monoclinic GaAlO3 (C2/m), (100) surface, 5.8 Å film
functional: DFT-PBE
ionization energy: 6.88 eV

B1 AlN(001), 8.1 Å thick
functional: DFT-r2SCAN
ionization energy: 4.98 eV
observed: AlN (P63mc): ionisation energy 9.5 eV (air-exposed epitaxial film, unchanged after sputter and anneal, synchrotron ARUPS)

Ba1 S2 Sn1, (010) surface slab, approx. thickness 12 Å, Pb instead of the outermost Ba
functional: HSE06@PBE
ionization energy: 5.30 eV

Ag1 La1 O2(11-20) (No. 194), 3.8 Å thick
functional: PBE+D3(BJ)
ionization energy: 4.52 eV